Computed values

At the HSE06 level, K2NiF4-type Ba2ZrO4 (ε_[001] = +1%, uniaxial) shows a theoretical min. direct gap of 4.865 eV, a median optical excitation energy of 10.33 eV, a total energy per atom referenced to zero strain of 0.705 meV per atom and a uniaxial stress σ (positive in tension) of 1.561 GPa.

At the PBEsol level, Ca2ScTaO6 (Fm-3m) (on the lattice of Ca2ScBiO6) (remark: doubtful: two programs disagree under PBEsol) shows a theoretical min. direct gap of 3.081 eV.

At the HSE06 level, Te (P3121) (sheared by +1.8% between the [11-20] and [1-100] axes) shows a theoretical min. direct gap of 1.007 eV, a total energy per atom referenced to zero strain of 0.271 meV per atom and a shear stress σ_s of 0.145 GPa. Experiment gives unstrained Te (hexagonal, P3121) a band gap of 0.33 eV.

At the HSE06@PBE level, HfSn4Se10 (P-3m1) (under biaxial strain of +1% in the (0001) plane, other dimensions fixed) shows a theoretical min. direct gap of 1.620 eV.